## K2PaNpTe4 (P2/m)
r2SCAN+rVV10 results
Pa-projected spin moment magnitude from a calculation with spin-orbit coupling: 1.34 μB
Np-projected spin moment magnitude from a calculation with spin-orbit coupling: 3.78 μB
net spin moment with SOC: 5.80 μB per formula unit

## Ir2Rh3Ni2 (P-1, #2)
r2SCAN results
Ni-projected spin moment magnitude from a calculation with spin-orbit coupling: 0.56 μB
Rh-projected spin moment magnitude from a calculation with spin-orbit coupling: 0.18 μB
net spin moment with SOC: 1.78 μB per formula unit